When oxygen-deficient Al-doped rutile TiO2 (2 Ti-site Al and 1 O vacancy in 8 f.u.) (lowest-energy ordering sampled, (110) thin film, 50% of the misfit with MoO2 accommodated elastically, Cm structure, undistorted rutile axes labeled so that a ≤ b) is calculated with DFT (LDA) (remark: not checked against measurements), the lattice constant a is 4.595 Å, the b-axis lattice constant is 4.595 Å, the cell parameter along the c axis is 2.843 Å, the cell volume per formula unit is 30.01 Å^3 and the largest deviation of α, β or γ from 90° is 0.4 degrees. When Zn and Sn co-doped wurtzite GaN (16.7% and 16.7% of cation sites, respectively) (no applied stress, one SQS realization with cell contents Ga32Zn8Sn8N48) is calculated with DFT (LDA) (remark: not checked against measurements), the a is 3.216 Å and the unit-cell edge c is 5.233 Å. We ran DFT-r2SCAN on polar orthorhombic ZrO2 with Ti substituting for 6.25% of the cations (film orientation (111), -3% biaxial strain, Zr30Ti2O64 simulation cell, one quasi-random structure) (remark: not checked against measurements) and found that its a is 5.208 Å, its b lattice parameter is 5.000 Å and its unit-cell edge c is 5.032 Å. We ran r2SCAN+rVV10 on wurtzite GaN with Zn on 18.8% of the cation sites and compensating vacancies on 6.25% of the N sites (stress-free, one quasi-random Ga39Zn9N45 cell) (remark: not checked against measurements) and found that its a is 3.209 Å and its unit-cell edge c is 5.216 Å. When Hf0.5Zr0.5O2:Ho (Pca2₁, 6.25% cation-site substitution, 1.56% of O sites vacant for charge balance) (no applied stress, one SQS realization with cell contents Hf15Zr15Ho2O63) is calculated with DFT-r2SCAN (remark: not checked against measurements), the a is 5.279 Å, the b lattice parameter is 5.066 Å and the unit-cell edge c is 5.106 Å. We ran DFT (LDA) on wurtzite AlN with Ca on 16.7% of the cation sites and Zr on 16.7% of the cation sites ((0001) film at -2% biaxial strain, one quasi-random Al32Ca8Zr8N48 cell) (remark: not checked against measurements) and found that its a is 3.219 Å and its unit-cell edge c is 5.200 Å. When wurtzite AlN alloyed with B at 8.33% of the cation sites (film orientation (0001), -2% biaxial strain, Al44B4N48 simulation cell, one quasi-random structure) is calculated with r2SCAN+rVV10 (remark: not checked against measurements), the a is 3.000 Å and the unit-cell edge c is 4.960 Å. We ran DFT-PBEsol on Hf0.5Zr0.5O2:Mg (Pca2₁, 6.25% cation-site substitution, 3.12% of O sites vacant for charge balance) (film orientation (001), 0% biaxial strain, Hf15Zr15Mg2O62 simulation cell, one quasi-random structure) (remark: not checked against measurements) and found that its a is 5.214 Å, its b lattice parameter is 5.040 Å and its unit-cell edge c is 5.071 Å. We ran DFT (LDA) on layered hexagonal (held flat) Al0.75Sc0.25N with Ca on 2.08% of the cation sites and Zr on 2.08% of the cation sites (stress-free, one quasi-random Al34Sc12ZrCaN48 cell) (remark: not checked against measurements) and found that its a is 3.397 Å and its unit-cell edge c is 4.237 Å. When breithauptite (nickel antimonide) (P63/mmc) is calculated with DFT-r2SCAN, the lattice constant a is 3.932 Å and the unit-cell edge length c is 5.117 Å. Experiment gives it a = 3.92 Å (NiAs type). When Zn and Hf co-doped wurtzite AlN (16.7% and 16.7% of cation sites, respectively) (film orientation (0001), -1% biaxial strain, Al32Zn8Hf8N48 simulation cell, one quasi-random structure) is calculated with r2SCAN+rVV10 (remark: not checked against measurements), the a is 3.181 Å and the unit-cell edge c is 5.100 Å. When Mg and Zr co-doped wurtzite GaN (8.33% and 8.33% of cation sites, respectively) (film orientation (0001), -2% biaxial strain, Ga40Mg4Zr4N48 simulation cell, one quasi-random structure) is calculated with DFT-PBEsol (remark: not checked against measurements), the a is 3.172 Å and the unit-cell edge c is 5.271 Å.